DFT results

formula	system	functional	remark	result
bare Ru(0001)	reaction [C4H9S]* + HfCpCl3 → Cl* + [C4H9S]Hf(C5H5)Cl2 (HfCpCl3 = trichloro(cyclopentadienyl)hafnium) at a full inhibitor layer of butanethiol (bound by BuSH → C4H9S* + ½ H2; 5.7 per nm²), less one molecule per cell,, 1.57 nm² cell, gas at 10 Pa	transition-state theory on rev-vdW-DF2//r2SCAN+rVV10	not checked against measurements; from a constrained structure, not a true saddle; with estimated vibrations	log10 of the surface reaction rate constant relative to the adsorbed state, k in s⁻¹, T = 250 °C -3.8
W (110), bare	HfCl4 adsorbed on a full inhibitor layer of acetone (bound by acetone → C3H5O* + ½ H2; 4.7 per nm²), supercell area of 1.48 nm²	rev-vdW-DF2//r2SCAN+rVV10	not checked against measurements; the adsorbed precursor has a lower state, perhaps behind a barrier	molecular adsorption energy (negative if bound) -0.39 eV
amorphous Al2O3 with 7.2 OH per nm²	(cyclopentadienyl)indium adsorbed on a full inhibitor layer of (dimethylamino)trimethylsilane (bound by SiMe3(NMe2) + H* → SiC3H9* + C2H7N; 2.7 per nm²), less one molecule per cell,, 1.11 nm² cell	transition-state theory on ωB97M-V//r2SCAN+rVV10	not checked against measurements; one patch of a glass that a learned potential made; the slab has a lower form; with estimated vibrations	Arrhenius activation energy of molecular desorption at 250 °C 0.88 eV; log10 of the molecular desorption rate constant in s⁻¹ at 150 °C 5.6; log10 of the molecular desorption rate constant in s⁻¹ at 250 °C 7.6; log10 of the molecular desorption rate constant in s⁻¹ at 350 °C 9.0
amorphous HfO2 bearing 6.7 fluorine atoms per square nanometer	HfCl4 adsorbed, 1.19 nm² slab cell, gas phase at 10 Pa	transition-state theory on rev-vdW-DF2//r2SCAN+rVV10	not checked against measurements; includes a rearrangement of the surface; one patch of a glass that a learned potential made; the slab has a lower form	log10 of the fractional coverage of physisorbed or chemisorbed intact molecules in equilibrium with the gas at 250 °C, not counting reactions -1.0
α-cristobalite SiO2(101) with 4.9 OCH3 per nm²	RuO4 adsorbed, 1.63 nm² cell	optB88-vdW//r2SCAN+rVV10	not checked against measurements	molecular adsorption energy (negative if bound) -0.53 eV
bare Cu(111)	reaction CoCp(CO)2 → Co(CO)2* + C5H5* (CoCp(CO)2 = dicarbonyl(cyclopentadienyl)cobalt), 0.88 nm² cell	RPBE//r2SCAN+rVV10	not checked against measurements; its electronic state is in doubt; the path was followed in a higher electronic state	final-state energy with products adsorbed, relative to reactants at infinite separation 1.11 eV
native-oxide model for ruthenium consisting of a disordered RuO2 layer on Ru(0001) with 3.8 OH per square nanometre	reaction O-H* + Ru(tmm)(CO)3 → O-Ru(CO)3(tmm·H)* (Ru(tmm)(CO)3 = tricarbonyl(trimethylenemethane)ruthenium) at a full inhibitor layer of (dimethylamino)trimethylsilane (bound by SiMe3(NMe2) + H* → SiC3H9* + C2H7N; 2.5 per nm²), 1.57 nm² slab cell, gas phase at 10 Pa	transition-state theory on optB88-vdW//r2SCAN+rVV10	not checked against measurements; a surface atom is drawn up, over an unknown barrier; from a constrained structure, not a true saddle; its electronic state is in doubt; one patch of a glass that a learned potential made; the product can fall back, so it assumes a further step that takes 1 s; the true top may be higher; with estimated vibrations	log10 of the net turnover frequency in s⁻¹ at 150 °C, neglecting competing reactions -22.1
pristine TiN(100)	reaction [C6H6N]* + ZrCl4 → Cl* + [C6H6N]ZrCl3 at a full inhibitor layer of aniline (bound by aniline → C6H6N* + ½ H2; 4.5 per nm²), 1.78 nm² slab cell, gas phase at 10 Pa	transition-state theory on optB88-vdW//r2SCAN+rVV10	not checked against measurements; from a constrained structure, not a true saddle; the constraint may raise the top; with estimated vibrations	Arrhenius activation energy of the surface reaction starting from the adsorbed state at 250 °C 1.66 eV; log10 of the surface reaction rate constant relative to the adsorbed state, k in s⁻¹, T = 250 °C -2.9; log10 of the reactive sticking probability at 250 °C -17.3
Si(110), with one H on each top Si atom	reaction Si-H* + MoCl5 → Si-MoCl4* + HCl, 1.25 nm² cell, gas at 10 Pa	transition-state theory on optB88-vdW//r2SCAN+rVV10	not checked against measurements	Arrhenius activation energy for desorption of the gaseous product at 250 °C 0.14 eV; log10 of the first-order rate constant for desorption of the gaseous product in s⁻¹ at 250 °C 12.4
native cobalt oxide, modelled as wurtzite CoO(0001) with 5.7 bridging OH/nm²	reaction C4H9S* → C4H8 + SH* at a full inhibitor layer of butanethiol (bound by BuSH + OH* → C4H9S* + H2O; 5.7 per nm²), supercell area of 1.40 nm²	r2SCAN+rVV10	this method missed its lab check on layers' densities and losses; a lower path may exist; a structure isn't fully relaxed	reaction barrier 2.06 eV
amorphous WO3 with 4.1 OH per nm² (a model of tungsten's native oxide), carrying the product of O-H* + Ru(C6H6)(chd) → O-Ru(C6H6)(chd·H)*	H2 adsorbed, supercell area of 1.46 nm²	ωB97M-V//r2SCAN+rVV10	not checked against measurements; one patch of a glass that a learned potential made	molecular adsorption energy (negative if bound) -0.10 eV
amorphous MoO3 with 4.1 OH per nm² (a model of molybdenum's native oxide)	bis(ethylcyclopentadienyl)ruthenium adsorbed on a full inhibitor layer of butylphosphonic acid (bound by BuPO3H2 + OH* → PC4H10O3* + H2O; 3.4 per nm²), less one molecule per cell,, 1.46 nm² cell, gas at 10 Pa	transition-state theory on rev-vdW-DF2//r2SCAN+rVV10	not checked against measurements; may be too low, as electrons probably enter the slab's coarsely sampled conduction band; one patch of a glass that a learned potential made; the reference layer relaxed to a lower form; with estimated vibrations	log10 of the fractional coverage of physisorbed or chemisorbed intact molecules in equilibrium with the gas at 250 °C, not counting reactions -5.7
bare Mo(110)	bis(cyclopentadienyl)dihydridomolybdenum adsorbed, 1.12 nm² cell	r2SCAN+rVV10	the adsorbed molecule has a nearly broken bond	d_min(Mo_mol–Mo_surf) 2.64 angstrom
amorphous Si3N4 with surface densities of 4.3 NH2 and 4.3 NH per nm²	reaction Ru(tmm)(CO)3 → Ru(tmm)(CO)2* + CO (Ru(tmm)(CO)3 = tricarbonyl(trimethylenemethane)ruthenium) at a full inhibitor layer of pinacolborane (bound by HBpin + H* → BC6H12O2* + H2; 1.7 per nm²), less one molecule per cell,, 1.16 nm² slab cell, gas phase at 10 Pa	transition-state theory on rev-vdW-DF2//r2SCAN+rVV10	not checked against measurements; its edge-sharing tetrahedra may be unusually reactive; one patch of a glass that a learned potential made; the slab has a lower form; with estimated vibrations	Arrhenius activation energy for desorption of the gaseous product at 250 °C 0.23 eV; log10 of the first-order rate constant for desorption of the gaseous product in s⁻¹ at 250 °C 12.0
hydroxylated monoclinic ZrO2(-111), with 4.5 bridging OH per nm², carrying the product of O-H* + MoO2Br2 → O-MoO2Br* + HBr	reaction MoO2Br* + H2 → MoHO2* + HBr, 1.33 nm² cell	r2SCAN+rVV10	not checked against measurements; the reference surface relaxed to a lower form	energy of the transition state with respect to the separated reactants 1.49 eV; final-state energy with products adsorbed, relative to reactants at infinite separation 1.42 eV; energy of the separated products relative to the separated reactants 1.71 eV; ΔE_des (gaseous product) 0.29 eV